Within optB88-vdW//rev-vdW-DF2, the reaction Al(acac)(CH3)2* → Al(CH3)2* + acac* on Mo(110) (acac: acetylacetonate) (remark: the same calculation in rev-vdW-DF2 missed its lab check) is found to have an activation barrier relative to the adsorbed reactant of 0.40 eV and an apparent activation barrier, referenced to the gas-phase reactant of -2.47 eV. Within RPBE//rev-vdW-DF2, the reaction Ru(acac)3* → Ru(CH3C(O)CHC(CH2)O)(acac)2* + H* on Ru(0001) precovered with 1.3 acac per nm² (1.59 nm² cell, acac: acetylacetonate) (remark: the reactant is unbound in this method, so this means little) is found to have an activation barrier relative to the adsorbed reactant of 0.11 eV.